When a (11-20)-oriented CuTiGe surface (P63mc) (8.1 Å film) is calculated with WC, the DOS near EF (about ±0.2 eV) is 0.742 states/eV per atom.

When a slab cut parallel to the (110) plane of Ni3InAl2 (about 8 Å thick (on the ordered crystal's own axes), with Mg for the outermost Al) is calculated with DFT-PBEsol, the DOS near EF (about ±0.2 eV) is 0.476 states/eV per atom.

When the (10-10) surface of Ru4Pt (P63/mmc) (7.0 Å film) is calculated with DFT-HSE06, the DOS near EF (about ±0.2 eV) is 0.743 states/eV per atom.

We ran DFT-PBEsol on a (001)-oriented AgAuCuSn surface (P21/m) (10.4 Å film) and found that its DOS near EF (about ±0.2 eV) is 0.361 states/eV per atom.

When the (010) surface of Hf3Ti2C5 (Immm) (6.8 Å film) is calculated with DFT-PBEsol, the DOS near EF (about ±0.2 eV) is 0.167 states/eV per atom.

We ran DFT-r2SCAN on a (101)-oriented U2N2Te surface (I4/mmm) (11.0 Å film) and found that its DOS near EF (about ±0.2 eV) is 0.470 states/eV per atom, its electron spin polarization in an energy window around EF is 100 % and its largest single-site spin moment (m_max) is 2.044 μB.

When a (101)-oriented Ti4NbGe3 surface (I4/mcm) (11.3 Å film) is calculated with DFT-r2SCAN, the DOS near EF (about ±0.2 eV) is 0.862 states/eV per atom.

When YPt3As (I4mm) is calculated with r2SCAN+SOC, the DOS near EF (about ±0.2 eV) is 0.394 states/eV per atom.

When the (110) surface of ScAgZn2 (F-43m) (11.3 Å film) is calculated with DFT (LDA) (remark: doubtful), the DOS near EF (about ±0.2 eV) is 0.574 states/eV per atom.

When a slab cut parallel to the (100) plane of dicobalt germanide (about 7 Å thick, with Ni for the outermost Co) is calculated with DFT-r2SCAN, the DOS near EF (about ±0.2 eV) is 0.713 states/eV per atom, the electron spin polarization in an energy window around EF is -45.59 % and the largest single-site spin moment (m_max) is 2.022 μB.

We ran r2SCAN+SOC on a (110)-oriented PtPd8As2 surface (C2/m) (11.5 Å film) and found that its DOS near EF (about ±0.2 eV) is 0.618 states/eV per atom.

We ran MS-B86bl on a (001)-oriented TaNb2Si6 surface (C222) (6.6 Å film) and found that its DOS near EF (about ±0.2 eV) is 0.813 states/eV per atom.

We ran HISS on a (100)-oriented MgZr3N4 surface (I4/mmm) (6.8 Å film) and found that its DOS near EF (about ±0.2 eV) is 0.127 states/eV per atom.

We ran v2-sregTM on Sr2Au3Ag (Cm) and found that its DOS near EF (about ±0.2 eV) is 0.314 states/eV per atom.

We ran DFT-PBEsol on a slab cut parallel to the (10-11) plane of Fr2BiF6 (about 8 Å thick (on the ordered crystal's own axes), with Br for the outermost F) and found that its DOS near EF (about ±0.2 eV) is 0.223 states/eV per atom.

When LaRuFeP2 (I-4m2) is calculated with HISS, the DOS near EF (about ±0.2 eV) is 0.408 states/eV per atom.

We ran DFT-PBEsol on a (110)-oriented Mg3Y4Ru2 surface (P2/m) (10.2 Å film) and found that its DOS near EF (about ±0.2 eV) is 0.800 states/eV per atom.

We ran r2SCAN+rVV10 on PdNi2Al3 (P4/mmm) and found that its DOS near EF (about ±0.2 eV) is 0.378 states/eV per atom.

When a (11-20)-oriented Mg2Au4AgAl surface (R-3m) (9.1 Å film) is calculated with DFT-HSE06, the DOS near EF (about ±0.2 eV) is 0.268 states/eV per atom.

When a slab cut parallel to the (110) plane of Y4RuCu3 (about 7 Å thick, with Mn for the outermost Cu) is calculated with DFT-HSE06, the DOS near EF (about ±0.2 eV) is 0.588 states/eV per atom, the electron spin polarization in an energy window around EF is 0.49 % and the largest single-site spin moment (m_max) is 4.457 μB.

We ran DFT-PBEsol on a slab cut parallel to the (10-11) plane of Au3SnBi3 (about 14 Å thick (on the ordered crystal's own axes)) and found that its DOS near EF (about ±0.2 eV) is 0.414 states/eV per atom.

We ran DFT-HSE06 on the (110) surface of MnP-type ZrTe (Pnma) (10.0 Å film) and found that its DOS near EF (about ±0.2 eV) is 0.410 states/eV per atom.

When a (11-20)-oriented Hf4AuZnN2 surface (P-6m2) (4.8 Å film) is calculated with DFT-PBEsol, the DOS near EF (about ±0.2 eV) is 0.664 states/eV per atom.

When a (110)-oriented HfZr2Ag surface (P4/mmm) (6.7 Å film) is calculated with DFT-r2SCAN, the DOS near EF (about ±0.2 eV) is 1.385 states/eV per atom.

We ran r2SCAN+rVV10 on a (10-10)-oriented Y3Rh2NiIn3 surface (P-62m) (6.4 Å film) and found that its DOS near EF (about ±0.2 eV) is 0.627 states/eV per atom.

We ran DFT-r2SCAN on a (101)-oriented Ca3Mg4 surface (I4/mmm) (7.4 Å film) and found that its DOS near EF (about ±0.2 eV) is 0.896 states/eV per atom.

We ran DFT-r2SCAN on a (010)-oriented ZrTiMo2C4 surface (C2/m) (7.7 Å film) and found that its DOS near EF (about ±0.2 eV) is 0.501 states/eV per atom.

When a (110)-oriented Ta5Nb4Pd surface (P4/mmm) (9.3 Å film) is calculated with DFT-r2SCAN, the DOS near EF (about ±0.2 eV) is 1.011 states/eV per atom.

We ran DFT-HSE06 on a slab cut parallel to the (110) plane of Hf3SiN (about 10 Å thick (on the ordered crystal's own axes), with Ti for the outermost Hf) and found that its DOS near EF (about ±0.2 eV) is 0.339 states/eV per atom, its electron spin polarization in an energy window around EF is -1.60 % and its largest single-site spin moment (m_max) is 0.533 μB.

When a (110)-oriented TiWB2 surface (Amm2) (6.6 Å film) is calculated with rVV10, the DOS near EF (about ±0.2 eV) is 0.454 states/eV per atom.

When Y2IrGe (P21/m) is calculated with DFT-r2SCAN, the DOS near EF (about ±0.2 eV) is 0.723 states/eV per atom.

We ran OFR2 on AgCuTeO (P4/nmm) (remark: doubtful) and found that its DOS near EF (about ±0.2 eV) is 0.608 states/eV per atom.